When Cu3Au-type MnPt$_{3}$ is calculated with DFT-PBEsol, the density of states within about 0.2 eV of the Fermi level is 0.816 states/eV per atom, the spin polarisation near the Fermi level is 29.80 % and the largest spin moment on one atom is 3.705 μB. In the lab, MnPt3 (Pm-3m) shows an ordered moment of 3.6 μB (for Mn). When a (11$\bar{2}$0) slab of Al$_{2}$CS (R3m, rhombohedral) (6.9 Å thick) is calculated with DFT (LDA) (remark: doubtful: it includes the strain energy of another functional's geometry), the surface energy is 1.43 J/m². When the (001) surface of rock-salt ThN (Fm-3m) (10.2 Å film) is calculated with r2SCAN+rVV10, the density of states within about 0.2 eV of the Fermi level is 0.405 states/eV per atom. We ran DFT-PBE on AlGa$_{3}$SbAs$_{3}$ (R3m, rhombohedral) and found that its volume is 25.3 Å³ per atom. We ran rigid-ion Morse (force field) on a (010) slab of GeZrO$_{4}$ (Cmmm, orthorhombic) (13.4 Å thick) and found that its surface energy is 2.14 J/m². When a (100) slab of LiSc intermetallic (P4/nmm, tetragonal) (9.6 Å thick) is calculated with DFT (r2SCAN), the density of states within about 0.2 eV of the Fermi level is 1.174 states/eV per atom. When the (11-20) surface of SnSi2 (P3m1) (4.1 Å film, hydrogen-capped) is calculated with DFT-PBE, the distance between the film's outermost nuclei other than H is 2.240 Å and the shortest distance between two atoms other than H is 2.355 Å. We ran SCAN on a neutral Sn monovacancy in SnGe$_{7}$Si$_{2}$ (Cm, monoclinic) (40 atoms/cell) and found that its density of states within about 0.4 eV of the Fermi level is 0.160 states/eV per atom. We ran r2SCAN+rVV10 on AlB$_{2}$P$_{3}$ (I$\bar{4}$m2, tetragonal) and found that its hole mass (harmonic mean over directions) is 0.310 m_e. When Mo$_{4}$GaSe$_{4}$S$_{4}$ (Cm, monoclinic) is calculated with DFT-PBEsol (remark: doubtful), the density of states within about 0.4 eV of the Fermi level is 0.331 states/eV per atom and the spin polarisation near the Fermi level is -17.12 %. When Ga$_{3}$AsP$_{2}$O$_{12}$ (C2, monoclinic) is calculated with DFT-PBEsol, the shear modulus (Hill average) is 24.36 GPa, the Young's modulus (Hill average) is 59.71 GPa, the highest zone-centre vibration of the computed cell is 1149 cm⁻¹, the energy of mixing from GaPO4 and GaAsO4 in the P3121 structure is 1.114 meV/atom, the Poisson's ratio (Hill average) is 0.226 and the longitudinal speed of sound in a polycrystal is 4.287 km/s. When a 2D slab of SiGe$_{3}$H (outermost H replaced by F) is calculated with DFT-PBEsol, the electron affinity is 6.92 eV.